[r2SCAN meta-GGA] monoclinic NbTi₂C₂ (space group C2/c), dilute solid solution of fluorine: heat of solution of F on C's site = -3.23 eV, heat of solution of F on C's site at saturation = 1.59 eV, change of volume by one atom of F on C's site = 0.2 Å³
[DFT-LDA] cubic Nb₃HfC₄ (space group Pm-3m), dilute solid solution of fluorine: heat of solution of F on C's site = -3.18 eV, heat of solution of F on C's site at saturation = 1.32 eV, change of volume by one atom of F on C's site = 5.2 Å³
[r2SCAN meta-GGA] rhombohedral TiZrC₂ (space group R-3m), dilute solid solution of fluorine: heat of solution of F on C's site = -5.18 eV, heat of solution of F on C's site at saturation = -0.39 eV, change of volume by one atom of F on C's site = 3.2 Å³
[r2SCAN meta-GGA] monoclinic V₂Ti₂C₃ (space group C2/m), dilute solid solution of fluorine: heat of solution of F on C's site = -2.81 eV, heat of solution of F on C's site at saturation = 1.86 eV, change of volume by one atom of F on C's site = 1.5 Å³